When a freestanding sheet of MgSnO2 (both in-plane lattice constants changed by +1%) is calculated with DFT-LDA (remark: doubtful: it relaxed to a cell whose proportions differ from the given one's by over 8%), the electron affinity χ is 3.06 eV.